{"formula": "In2Ga2SbP3", "sg": "Cmm2", "xc": "PBEsol+D3(BJ)-ATM", "atomic volume [Å³/atom]": 24.0}
{"formula": "1T-platinum disulphide", "sg": "P3̄m1", "case": "atomically thin sheet, 4 ML", "xc": "rev-vdW-DF2", "ionization potential (IP) [eV]": 5.69}
{"formula": "orthorhombic zirconium titanium germanide ZrTiGe₂ (010) surface", "sg": "Amm2", "case": "5.8 Å thick", "xc": "PBE", "surface energy σ [J/m^2]": 1.52}
{"formula": "orthorhombic palladium nickel germanide PdNiGe₂ (100) surface", "sg": "Pmn2₁", "case": "3.6 Å thick", "xc": "PW91", "work function [eV]": 4.77}
{"formula": "orthorhombic niobium tungsten telluride NbWTe₄", "sg": "Pmn2₁", "case": "atomically thin sheet, 4 ML", "xc": "PBE+D3(BJ)", "average nearest-neighbor distance [Å]": 2.755, "separation of the outermost nuclei along the surface normal [Å]": 23.96, "mean interlayer d-spacing [Å]": 6.594}
{"formula": "hexagonal niobium molybdenum nitride NbMoN₂ (112̄0) surface", "sg": "P6̄m2", "case": "4.4 Å thick", "xc": "PBE", "remark": "doubtful: it includes the strain energy of another functional's geometry", "surface energy σ [J/m^2]": 1.97}
{"formula": "tetragonal Ti₂CN (110) surface", "sg": "P4/mmm", "case": "10.6 Å thick", "xc": "PBEsol", "average DOS within approximately ±0.2 eV of the Fermi level [states/eV per atom]": 0.316}
{"formula": "monoclinic Hf-W-Ni compound HfWNi₄ (100) surface", "sg": "C2/m", "case": "11.7 Å thick", "xc": "PBEsol", "surface energy σ [J/m^2]": 2.61}
{"formula": "cubic FeSb₃ (iron triantimonide)", "sg": "Im3̄", "xc": "PBEsol", "average DOS within approximately ±0.4 eV of the Fermi level [states/eV per atom]": 0.750, "spin polarisation of the electronic states near the Fermi level [%]": -65.28, "largest local spin magnetic moment μ_spin [μ_B]": 0.965}
{"formula": "tetragonal iron lead arsenide Fe₄PbAs", "sg": "P4mm", "xc": "PBEsol", "atomic volume [Å³/atom]": 14.7}
{"formula": "PtPdSi2", "sg": "Pmc21", "xc": "PBE", "atomic volume [Å³/atom]": 15.2}
{"formula": "NbWMoC3", "sg": "Amm2", "case": "(010) surface, 7.4 Å film", "xc": "PBE", "average DOS within approximately ±0.2 eV of the Fermi level [states/eV per atom]": 0.522}
{"formula": "hexagonal Ta₂Hf₂CN₃", "sg": "P6̄m2", "case": "substitutional molybdenum impurity at the hafnium site (MoHf), 1 out of 8", "xc": "PBE", "average DOS within approximately ±0.4 eV of the Fermi level [states/eV per atom]": 0.321}
{"formula": "Hf3Zr2N5", "sg": "C2/m", "case": "(100) surface, 14.0 Å film", "xc": "PBE", "work function [eV]": 3.93}
{"formula": "monoclinic cobalt nickel silicide CoNiSi₄ (100) surface", "sg": "C2/m", "case": "18.5 Å thick", "xc": "r2SCAN+rVV10", "average DOS within approximately ±0.2 eV of the Fermi level [states/eV per atom]": 0.181}
{"formula": "orthorhombic zirconium platinum silicide ZrPtSi₂ (010) surface", "sg": "Pmc2₁", "case": "6.9 Å thick", "xc": "PBEsol", "average nearest-neighbor distance [Å]": 2.511, "film thickness (nucleus to nucleus) [Å]": 5.894, "shortest interatomic distance [Å]": 2.473}
{"formula": "monoclinic AlSe (aluminium monoselenide)", "sg": "C2/m", "case": "atomically thin sheet, 4 ML", "xc": "r2SCAN+D3(BJ)", "average nearest-neighbor distance [Å]": 2.449, "separation of the outermost nuclei along the surface normal [Å]": 19.69, "mean interlayer d-spacing [Å]": 5.513}
{"formula": "WZ aluminium arsenide (112̄0) surface", "case": "10.0 Å thick", "xc": "PBEsol", "average nearest-neighbor distance [Å]": 2.435, "film thickness (nucleus to nucleus) [Å]": 8.424, "shortest interatomic distance [Å]": 2.403}
{"formula": "triclinic lead tin telluride PbSnTe₂", "sg": "P1̄", "case": "neutral antisite tin on the lead sublattice (SnPb), 32 atoms per supercell, pure elements as reference", "xc": "PBE", "ΔE_f [eV]": 0.25}
{"formula": "CuI", "sg": "P3m1", "case": "sheet, 4 layers", "lab value": "bulk CuI (F-43m): band gap 2.95 eV (298 K)", "xc": "HSE06", "calculated lowest direct band-gap energy E_dir [eV]": 2.949}
{"formula": "tetragonal Sc-Co compound Sc₂Co (101) surface", "sg": "I4/mcm", "case": "8.4 Å thick", "xc": "PBE", "average DOS within approximately ±0.2 eV of the Fermi level [states/eV per atom]": 1.209}
{"formula": "Sn3Ge6SeS5Te3", "sg": "P31m", "xc": "PET-OMAD-S (machine-learned potential)", "shear sound speed (polycrystalline) [km s⁻¹]": 1.990, "Debye temperature from elastic constants [K]": 230.5}
{"formula": "trigonal mercury zinc telluride HgZn₂Te₃", "sg": "P3m1", "xc": "PBEsol", "second-order elastic constant C33 [GPa]": 84.93, "second-order elastic constant C44 [GPa]": 17.34}
{"formula": "tetragonal lithium copper indium selenide LiCuIn₂Se₄", "sg": "I4̄", "case": "neutral antisite copper on the indium sublattice (CuIn) (site 2 of 2), 32 atoms per supercell, pure elements as reference", "xc": "r2SCAN+D3(BJ)-ATM", "remark": "doubtful: it includes the strain energy of another functional's geometry", "ΔE_f [eV]": 2.35}